First-principles data

antifluorite dimagnesium carbide, Mn substituting for Mg, 1 in 32; DFT-r2SCAN; lattice constant a: 5.416 Å; mean distance from the doped site to its 4 nearest neighbours: 2.332 Å; change in volume per atom: -0.339 %